r²SCAN + SOC predicts that LiP4N7 in C2/c has a valence-band spin splitting Δ_v of 0.00 meV, a valence-band linear Rashba/Dresselhaus spin-splitting coefficient of 0.00 eV Å, a conduction-band spin splitting Δ_c of 0.00 meV and a coefficient α of the linear-in-k spin splitting in the conduction band of 0.00 eV Å.
r²SCAN + SOC gives NiPd₃S₄ in P4₂/m, no. 84 a valence-band spin splitting Δ_v of 0.00 meV, a valence-band linear Rashba/Dresselhaus spin-splitting coefficient of 0.00 eV Å, a conduction-band spin splitting Δ_c of 0.00 meV and a coefficient α of the linear-in-k spin splitting in the conduction band of 0.00 eV Å.
r²SCAN + SOC gives C₁₀H₁₂O₃ in P1̄, no. 2 a valence-band spin splitting Δ_v of 0.00 meV, a valence-band linear Rashba/Dresselhaus spin-splitting coefficient of 0.00 eV Å, a conduction-band spin splitting Δ_c of 0.00 meV and a coefficient α of the linear-in-k spin splitting in the conduction band of 0.00 eV Å.
r²SCAN + SOC predicts that RbLi₂ScBr₆ in R3̄, no. 148 has a valence-band spin splitting Δ_v of 0.00 meV, a valence-band linear Rashba/Dresselhaus spin-splitting coefficient of 0.00 eV Å, a conduction-band spin splitting Δ_c of 0.00 meV and a coefficient α of the linear-in-k spin splitting in the conduction band of 0.00 eV Å.
r²SCAN + SOC predicts that MgH₂Se₂O₈ in P2₁/c, no. 14 has a valence-band spin splitting Δ_v of 0.00 meV, a valence-band linear Rashba/Dresselhaus spin-splitting coefficient of 0.00 eV Å, a conduction-band spin splitting Δ_c of 0.00 meV and a coefficient α of the linear-in-k spin splitting in the conduction band of 0.00 eV Å.
r²SCAN + SOC gives ordered Cs₀.₅Rb₀.₅BF₄ in R3̄m, no. 166 a valence-band spin splitting Δ_v of 0.00 meV, a valence-band linear Rashba/Dresselhaus spin-splitting coefficient of 0.00 eV Å, a conduction-band spin splitting Δ_c of 0.00 meV and a coefficient α of the linear-in-k spin splitting in the conduction band of 0.00 eV Å.
r²SCAN + SOC predicts that YSnF₇ in P2₁/c, no. 14 has a valence-band spin splitting Δ_v of 0.00 meV, a valence-band linear Rashba/Dresselhaus spin-splitting coefficient of 0.00 eV Å, a conduction-band spin splitting Δ_c of 0.00 meV and a coefficient α of the linear-in-k spin splitting in the conduction band of 0.00 eV Å.
r²SCAN + SOC predicts that Y₃BiO₆ in Cmc2₁, no. 36 has a valence-band spin splitting Δ_v of 11 meV, a valence-band linear Rashba/Dresselhaus spin-splitting coefficient of 0.13 eV Å, a conduction-band spin splitting Δ_c of 68 meV and a coefficient α of the linear-in-k spin splitting in the conduction band of 0.59 eV Å.
r²SCAN + SOC gives TlLaCr₂O₈ in P4/nnc, no. 126 a valence-band spin splitting Δ_v of 0.00 meV, a valence-band linear Rashba/Dresselhaus spin-splitting coefficient of 0.00 eV Å, a conduction-band spin splitting Δ_c of 0.00 meV and a coefficient α of the linear-in-k spin splitting in the conduction band of 0.00 eV Å.
r²SCAN + SOC gives C₁₀H₁₆N₁₀S₂Zn in C2/c, no. 15 a valence-band spin splitting Δ_v of 0.00 meV, a valence-band linear Rashba/Dresselhaus spin-splitting coefficient of 0.00 eV Å, a conduction-band spin splitting Δ_c of 0.00 meV and a coefficient α of the linear-in-k spin splitting in the conduction band of 0.00 eV Å.
r²SCAN + SOC predicts that Ba₂TaN₃ in C2/c, no. 15 has a valence-band spin splitting Δ_v of 0.00 meV, a valence-band linear Rashba/Dresselhaus spin-splitting coefficient of 0.00 eV Å, a conduction-band spin splitting Δ_c of 0.00 meV and a coefficient α of the linear-in-k spin splitting in the conduction band of 0.00 eV Å.
r²SCAN + SOC predicts that C9H13NO4 in P21 has a valence-band spin splitting Δ_v of 0.00 meV and a conduction-band spin splitting Δ_c of 0.00 meV.